Computed values

compound	symmetry	system	method	remark	result	experimental value
ordered BeGe0.6Si0.4N2	Cm, #8	-	PBE	-	magnetic moment 0.00 Bohr magnetons per atom	-
LaLu2Zn9	R-3m	-	r2SCAN	-	density ρ 8.37 g/cm3; energy above the convex hull of competing phases 23 meV atom⁻¹; cohesive energy 2.51 eV/atom; DOS at the Fermi level 0.52 per eV per atom	-
RbNaIrO4	C2/c, #15	-	r2SCAN+rVV10	-	density ρ 5.67 g/cm3; energy above the convex hull of competing phases 50 meV atom⁻¹; cohesive energy 4.26 eV/atom	-
K4CrAgAs3	P21/m, #11	-	r2SCAN+rVV10	-	E_form -0.45 eV/atom	-
TaVSi	P4/nmm, #129	-	r2SCAN	-	cell volume per atom 14.5 Å^3/atom	-
Si3As4O12	R3	-	r2SCAN	-	cell volume per atom 16.5 Å^3/atom	-
LuAl(BO3)2	C2, #5	-	GW (G₀W₀@r2SCAN)	-	calculated band gap 7.81 eV	-
Gd2S3-type yttrium(III) oxide	Pnma, #62	-	r2SCAN	-	E_form -3.77 eV/atom	Y2O3 (C): formation enthalpy -1905.3 kJ/mol (298 K)
iron(III) arsenate	Cc, #9	-	r2SCAN+U	-	density ρ 2.99 g/cm3; energy above the convex hull of competing phases 47 meV atom⁻¹	FeAsO4 (monoclinic, P21/c): density 4.32 g/cm³ (single crystal, specific gravity)
Mn3(BO3)2	Cc	-	r2SCAN+U	-	magnetic moment 0.00 Bohr magnetons per atom	-
CsKTe3	Cmc21, #36	-	r2SCAN+rVV10	the crystal is unstable	negative of the reaction energy for O2 uptake 4.15 eV per molecule	-
MnWO3F3	P1, #1	-	r2SCAN+U	-	cell volume per atom 13.1 Å^3/atom	-
Y3Th2P4	P-3m1	-	r2SCAN+rVV10	the magnetic order is undecided	max. atomic moment 0.19 μ_B; saturation magnetization 0.07 T; unsigned degree of spin polarisation at E_F 38 %; FM stabilisation energy against the most favourable competing order 1.3 meV per magnetic atom	-
MnZn2As2	Pmmn, #59	transition: Néel	r2SCAN+rVV10 fit to orders, Monte Carlo	-	antiferromagnetic ordering temperature T_N by total-energy mapping 425 K	-
LiMnTiO4	C2/c, #15	-	r2SCAN+U	-	density ρ 3.89 g/cm3; energy above the convex hull of competing phases 25 meV atom⁻¹	-
Rb2FeAuF6	Fm-3m, #225	-	r2SCAN+U	-	magnetic moment 0.00 Bohr magnetons per atom	-
CaBiO2Cl	I4mm	-	r2SCAN+rVV10	-	density ρ 5.78 g/cm3; energy above the convex hull of competing phases 20 meV atom⁻¹; cohesive energy 4.60 eV/atom	-
TbInF6	Fm-3m, #225	-	HSE06	4f levels left out	calculated direct gap E_g^dir 8.39 eV	-
Sr2CrRuO6	R-3, #148	-	r2SCAN	-	density ρ 6.02 g/cm3; energy above the convex hull of competing phases -50 meV atom⁻¹; cohesive energy 5.47 eV/atom	-
InHfSe3	P-3m1, #164	-	r2SCAN+rVV10	-	magnetic moment 0.00 Bohr magnetons per atom	-
NiMnSe2	Pmma, #51	double counting: following, kelvin: 600	PBEsol+DMFT at 600 K, paramagnetic	-	band gap of the paramagnetic state from DMFT 0.0 eV; largest long-lived local moment along one axis in paramagnetic DMFT 4.5 μ_B; largest instantaneous local magnetic moment along one axis from DMFT 4.58 μ_B	-
ordered Mg0.25Zn0.75Se	Pmn21, #31	-	r2SCAN	-	magnetic moment 0.00 Bohr magnetons per atom	-
LiScZr2O6	Pmn21, #31	compare: mixture	BEEF-vdW	-	formation energy calculated with the BEEF-vdW functional -3.268 eV/atom; BEEF-vdW ensemble spread in E_form 0.297 eV/atom; spread in the energy relative to the mixture of competing phases 24 meV atom⁻¹; fraction of ensemble samples in which its formation from the competing phases is energetically favourable 32 %	-
K2ZnSiO4	I-4, #82	-	r2SCAN+U	-	magnetic moment 0.00 Bohr magnetons per atom	-